Compound  System  Method  Remark  Dissociation energy (T = 0 K) [eV]
gas-phase dissociation Co(acac)2⁻ → Co(acac) + acac⁻  acac: acetylacetonato  ωB97M-V//ωB97X-D3(BJ)  not checked against measurements; the double hybrid and the other functionals disagree; a ground state's spin is unsure  1.90
the gas-phase dissociation SiClBr2I⁺ → SiBr2I⁺ + Cl  -  ωB97M-V//ωB97X-D3(BJ)  not checked against measurements  2.19
the gas-phase dissociation SeHCl⁺ → SeCl⁺ + H  -  ωB97M-V//ωB97X-D3(BJ)  not checked against measurements  2.86
gas-phase dissociation Hhfac⁺ → CF3C(OH)CC(O)CF3⁺ (rearranged) + H  parent molecule: hexafluoroacetylacetone (enol)  ωB97M-V//ωB97X-D3(BJ)  not checked against measurements  4.32
gas-phase dissociation GeF4(SMe2)⁻ (in loosely held pieces) → GeF3(SMe2) + F⁻  -  ωB97M-V//ωB97X-D3(BJ)  not checked against measurements  3.04
gas-phase dissociation SH(NEtMe)⁻ (in loosely held pieces) → SH⁻ + NEtMe  -  ωB97M-V//ωB97X-D3(BJ)  not checked against measurements  0.41
gas-phase dissociation La(SiH3)3⁻ → La(SiH3)2⁻ (rearranged) + SiH3  -  ωB97M-V//ωB97X-D3(BJ)  not checked against measurements  2.25
W + NH₂⁻ dissociation channel of gaseous W(NH₂)⁻  -  ωB97M-V//ωB97X-D3(BJ)  not checked against measurements; includes a large, rough spin-orbit shift; a ground state's spin is unsure  3.82